Task: estimate the TASK result for near-interface N_O in a-SiO2/a-InGaZnO4 (model 2) (depth in a-InGaZnO4 = 1.5 Å, relative to interface 1) (remark: one site in one model; the glass itself may hold the carrier; the same calculation in HSE06 missed its lab check).
Answer: (+1/0) charge transition level above the VBM of amorphous InGaZnO4 0.67 eV and (0/-1) charge transition level above the VBM of amorphous InGaZnO4 1.68 eV

Task: estimate the TASK result for O vacancy with added N near the amorphous Al2O3/amorphous InGaZnO4 interface (depth in a-InGaZnO4 = 6.4 Å, relative to interface 1) (remark: one site in one model; a metastable level in HSE06; the glass itself may hold the carrier; includes a wider rearrangement of the stack; its depth differs with its charge; the same calculation in HSE06 missed its lab check).
Answer: (+2/+1) charge transition level above the VBM of amorphous InGaZnO4 1.50 eV and (+1/0) charge transition level above the VBM of amorphous InGaZnO4 1.95 eV

Q: What does HISS give for H_i point defect near the interface of a-HfO2 on a-InGaZnO4 (1.0 Å deep in the amorphous InGaZnO4 measured from interface #2, number of bonds: 1 to O for charge +1 e, 1 to Hf and 2 to Zn for charge -1 e) (remark: one site in one model; one charge is only metastable; the same calculation in HSE06 missed its lab check)?
A: The (+1/-1) charge transition level above the VBM of amorphous InGaZnO4 is 4.66 eV.